With transition-state theory on optB88-vdW//r2SCAN+rVV10 (no better than guessing on published processes), we obtain for the initial uptake of tricarbonyl(trimethylenemethane)ruthenium after the inhibitor aniline (100 Pa; a layer with a one-molecule gap in each cell wherever it stays) on bare ruthenium(0001) versus amorphous Al2O3, OH coverage 7.2 nm⁻² (precursor at 10 Pa) (remark: r2SCAN+rVV10 missed its lab check on sticking probabilities; first steps on ideal surfaces, not a film's selectivity; one patch of a glass that a learned potential made; the limits are for a further step that takes 1 s or no time; the slab has a lower form; this approach missed its lab check on selectivity; uptake on Ru(0001) may be too high) a lower limit of log10 of the uptake-rate ratio Ru(0001)/Al2O3 at 150 °C of 6.6 and an upper estimate of log10 of the uptake rate on Ru(0001) relative to Al2O3 at 150 °C of 9.9.